Calculated properties

Within r2SCAN with HSE06 band edges, Si replacing vanadium in K3 O3 S1 V1 in P2_1/m is found to have a free-to-bound emission linewidth at room temperature (electron capture in charge state 0) of 0.48 eV.
A neutral Si monovacancy in Ba1 Ni2 Si2 in Cmcm (under silicon-rich conditions) was studied in r²SCAN, where its E_form equals 2.80 eV.